Computed values

intermetallic Ta5MnRu4 (space group P4/mmm) / r²SCAN / PDOS(E_F) of tantalum 5d orbitals per eV per atom of Ta 0.72 / PDOS(E_F) of manganese 3d orbitals per eV per atom of Mn 0.35 / PDOS(E_F) of ruthenium 4d orbitals per eV per atom of Ru 0.72
SrMg6In6 (space group Immm) / r²SCAN / PDOS(E_F) of strontium 4d orbitals per eV per atom of Sr 0.36 / PDOS(E_F) of indium 5s orbitals per eV per atom of In 0.087 / PDOS(E_F) of indium 5p orbitals per eV per atom of In 0.38
Sc2ZrPdCu2Al3 (space group Amm2) / r²SCAN / PDOS(E_F) of scandium 3d orbitals per eV per atom of Sc 0.99 / PDOS(E_F) of zirconium 4d orbitals per eV per atom of Zr 1.29 / PDOS(E_F) of palladium 4d orbitals per eV per atom of Pd 0.17 / PDOS(E_F) of copper 3d orbitals per eV per atom of Cu 0.14 / PDOS(E_F) of aluminum 3p orbitals per eV per atom of Al 0.47
intermetallic Mg3PtSn (space group C2/m) / r²SCAN / PDOS(E_F) of platinum 5d orbitals per eV per atom of Pt 0.15 / PDOS(E_F) of tin 5s orbitals per eV per atom of Sn 0.066 / PDOS(E_F) of tin 5p orbitals per eV per atom of Sn 0.62
MgCu4Si2 (magnesium copper silicide) (space group R-3m) / r²SCAN / PDOS(E_F) of copper 3d orbitals per eV per atom of Cu 0.13 / PDOS(E_F) of silicon 3p orbitals per eV per atom of Si 0.59
intermetallic CeMgGa (space group P-62m) / r²SCAN / PDOS(E_F) of cerium 5d orbitals per eV per atom of Ce 0.17 / PDOS(E_F) of cerium 4f orbitals per eV per atom of Ce 0.11 / PDOS(E_F) of gallium 4s orbitals per eV per atom of Ga 0.001 / PDOS(E_F) of gallium 4p orbitals per eV per atom of Ga 0.12
Hf2Fe3Ga4 (space group Fmmm) / r²SCAN / PDOS(E_F) of hafnium 5d orbitals per eV per atom of Hf 0.50 / PDOS(E_F) of iron 3d orbitals per eV per atom of Fe 0.33 / PDOS(E_F) of gallium 4s orbitals per eV per atom of Ga 0.027 / PDOS(E_F) of gallium 4p orbitals per eV per atom of Ga 0.19
intermetallic MgZrRhPt (space group F-43m) / r²SCAN / PDOS(E_F) of zirconium 4d orbitals per eV per atom of Zr 0.61 / PDOS(E_F) of rhodium 4d orbitals per eV per atom of Rh 0.76 / PDOS(E_F) of platinum 5d orbitals per eV per atom of Pt 0.39
intermetallic NpPt (space group Cmcm) / r²SCAN / PDOS(E_F) of neptunium 6d orbitals per eV per atom of Np 0.63 / PDOS(E_F) of neptunium 5f orbitals per eV per atom of Np 0.42 / PDOS(E_F) of platinum 5d orbitals per eV per atom of Pt 0.13
intermetallic Sc5Ni4Zn (space group P4/mmm) / r²SCAN / PDOS(E_F) of scandium 3d orbitals per eV per atom of Sc 0.63 / PDOS(E_F) of nickel 3d orbitals per eV per atom of Ni 0.54 / PDOS(E_F) of zinc 3d orbitals per eV per atom of Zn 0.014
WNi14Ge (space group P4/mmm) / r²SCAN / PDOS(E_F) of tungsten 5d orbitals per eV per atom of W 0.71 / PDOS(E_F) of nickel 3d orbitals per eV per atom of Ni 1.15 / PDOS(E_F) of germanium 4s orbitals per eV per atom of Ge 0.049 / PDOS(E_F) of germanium 4p orbitals per eV per atom of Ge 0.18
FN3Y4 (space group Cmmm) / r²SCAN / PDOS(E_F) of yttrium 4d orbitals per eV per atom of Y 0.49 / PDOS(E_F) of nitrogen 2p orbitals per eV per atom of N 0.059 / PDOS(E_F) of fluorine 2p orbitals per eV per atom of F 0.041
Zr8VSn2 (space group Immm) / r²SCAN / PDOS(E_F) of zirconium 4d orbitals per eV per atom of Zr 0.89 / PDOS(E_F) of vanadium 3d orbitals per eV per atom of V 0.54 / PDOS(E_F) of tin 5s orbitals per eV per atom of Sn 0.020 / PDOS(E_F) of tin 5p orbitals per eV per atom of Sn 0.17
Co2PdSe6 (cobalt palladium selenide) (space group C2/m) / r2SCAN+rVV10 / PDOS(E_F) of cobalt 3d orbitals per eV per atom of Co 0.46 / PDOS(E_F) of palladium 4d orbitals per eV per atom of Pd 0.13 / PDOS(E_F) of selenium 4p orbitals per eV per atom of Se 0.30
Nd5Fe2B6 (neodymium iron boride) (space group R-3m) / r²SCAN / PDOS(E_F) of neodymium 5d orbitals per eV per atom of Nd 0.50 / PDOS(E_F) of iron 3d orbitals per eV per atom of Fe 0.78 / PDOS(E_F) of boron 2p orbitals per eV per atom of B 0.084
Ta4VGe3 (tantalum vanadium germanide) (space group I4/mcm) / r²SCAN / PDOS(E_F) of tantalum 5d orbitals per eV per atom of Ta 0.47 / PDOS(E_F) of vanadium 3d orbitals per eV per atom of V 0.46 / PDOS(E_F) of germanium 4s orbitals per eV per atom of Ge 0.008 / PDOS(E_F) of germanium 4p orbitals per eV per atom of Ge 0.084
intermetallic PtAgAu (space group C2/m) / r²SCAN / PDOS(E_F) of platinum 5d orbitals per eV per atom of Pt 0.66 / PDOS(E_F) of silver 4d orbitals per eV per atom of Ag 0.048 / PDOS(E_F) of gold 5d orbitals per eV per atom of Au 0.13
hexagonal silver nickelate (space group P63/mmc) / r2SCAN+U / PDOS(E_F) of silver 4d orbitals per eV per atom of Ag 0.13 / PDOS(E_F) of nickel 3d orbitals per eV per atom of Ni 0.34 / PDOS(E_F) of oxygen 2p orbitals per eV per atom of O 0.39
La2Pd3Al2 (space group Cmcm) / r²SCAN / PDOS(E_F) of lanthanum 5d orbitals per eV per atom of La 0.76 / PDOS(E_F) of lanthanum 4f orbitals per eV per atom of La 0.074 / PDOS(E_F) of palladium 4d orbitals per eV per atom of Pd 0.13 / PDOS(E_F) of aluminum 3p orbitals per eV per atom of Al 0.45
Sr2Ca3Mg3 (space group Immm) / r²SCAN / PDOS(E_F) of strontium 4d orbitals per eV per atom of Sr 0.85 / PDOS(E_F) of calcium 3d orbitals per eV per atom of Ca 0.68
LaRhIrAl5 (space group Imm2) / r²SCAN / PDOS(E_F) of lanthanum 5d orbitals per eV per atom of La 0.51 / PDOS(E_F) of lanthanum 4f orbitals per eV per atom of La 0.11 / PDOS(E_F) of rhodium 4d orbitals per eV per atom of Rh 0.39 / PDOS(E_F) of iridium 5d orbitals per eV per atom of Ir 0.42 / PDOS(E_F) of aluminum 3p orbitals per eV per atom of Al 0.30
MnP3 (manganese phosphide) (space group Pnma) / r²SCAN / PDOS(E_F) of manganese 3d orbitals per eV per atom of Mn 1.06 / PDOS(E_F) of phosphorus 3p orbitals per eV per atom of P 0.13
intermetallic Zr2IrZn (space group Amm2) / r²SCAN / PDOS(E_F) of zirconium 4d orbitals per eV per atom of Zr 0.84 / PDOS(E_F) of iridium 5d orbitals per eV per atom of Ir 0.22 / PDOS(E_F) of zinc 3d orbitals per eV per atom of Zn 0.020
Mg2FeO4 (space group Fd-3m) / r2SCAN+U / PDOS(E_F) of iron 3d orbitals per eV per atom of Fe 0.61 / PDOS(E_F) of oxygen 2p orbitals per eV per atom of O 0.82